DFT results

We ran rev-vdW-DF2 on the reaction SiH3CH3* → CH3* + SiH3* on Si-terminated Mo3Si(110) precovered with 7.4 CH3 per nm² (periodic surface cell of 1.35 square nanometres) (remark: the layer has a lower arrangement that the search missed; the layer rearranges into a higher form than its reference, and a lower one may exist) and found that its d(C–Si) at the transition state for the bond being cleaved is 2.29 Å, its magnitude of the imaginary frequency at the transition state in the rigid-slab approximation is 205 cm^-1, its total net Bader charge of the adsorbed species in the TS geometry is -0.67 e and its ZPE(TS) − ZPE(reactant state) is -0.01 eV.

When the reaction SiH3CH3* → CH3* + SiH3* on Si-terminated NiSi2(111) precovered with 5.2 CH3 per nm² (periodic surface cell of 1.15 square nanometres) is calculated with rev-vdW-DF2, the d(C–Si) at the transition state for the bond being cleaved is 2.25 Å, the magnitude of the imaginary frequency at the transition state in the rigid-slab approximation is 507 cm^-1, the total net Bader charge of the adsorbed species in the TS geometry is -0.12 e and the ZPE(TS) − ZPE(reactant state) is -0.05 eV.

When the surface reaction SiH3CH3(ad) → CH3(ad) + SiH3(ad) on Si-terminated NbSi2(10-12) after deposition of 13.7 Si atoms/nm² (periodic surface cell of 1.53 square nanometres) is calculated with rev-vdW-DF2 (remark: the layer has a lower arrangement that the search missed), the d(C–Si) at the transition state for the bond being cleaved is 2.20 Å, the magnitude of the imaginary frequency at the transition state in the rigid-slab approximation is 367 cm^-1, the total net Bader charge of the adsorbed species in the TS geometry is -0.11 e and the ZPE(TS) − ZPE(reactant state) is -0.05 eV.

When the reaction SiFCH3* → CH3* + SiF* on Si-terminated Mo5Si3(110) is calculated with rev-vdW-DF2, the d(C–Si) at the transition state for the bond being cleaved is 2.31 Å, the magnitude of the imaginary frequency at the transition state in the rigid-slab approximation is 235 cm^-1, the total net Bader charge of the adsorbed species in the TS geometry is -0.47 e and the ZPE(TS) − ZPE(reactant state) is -0.03 eV.